Formula	Case	Functional	Remark	ΔZPE‡ (transition state minus adsorbed state) [eV]	Difference in zero-point energy between the transition state and the separated reactants [eV]
hydrogen-terminated Si(001)-2×1 surface, in-plane strain +1.5% (positive = tensile)	reaction Si3H8(g) + H* → SiH3* + Si2H6(g) (exchange with a surface group; the molecule's Si atom gives one of its own H atoms to the leaving group, and takes the surface's) at a surface Si atom, 2.44 nm² supercell	r2SCAN+rVV10	the saddle covers only part of the step	-0.08	-0.05